Simulation summary

ordered Sb2Se1.5Te1.5, Si_Sb defect (site 2 of 4) in a sheet, site fraction 1/8
functional: LDA
remark: doubtful
work function: 5.03 eV

(010) MnBiO4 surface in Cmmm, 6.7 Å thick film
functional: PBEsol
work function: 6.33 eV

CaAg2Ga in R-3m, (10-10) surface, 3.9 Å film
functional: LDA
work function: 3.63 eV

(100) CaCo2Si2 surface in I4/mmm, 7.7 Å thick film
functional: HSE06
work function: 4.00 eV

(110) NiCuTe surface in F-43m, 4.1 Å thick film
functional: PBEsol
work function: 4.75 eV

Nb3MoCN2 in Immm, (010) surface, 10.9 Å film
functional: r2SCAN
work function: 3.45 eV

Ir4Rh5Ni in P4/mmm, (110) surface, 7.6 Å film
functional: optPBE-vdW
work function: 5.49 eV

SrCoRuGe2 in I-4m2, (100) surface, 4.1 Å film
functional: HSE06
work function: 3.66 eV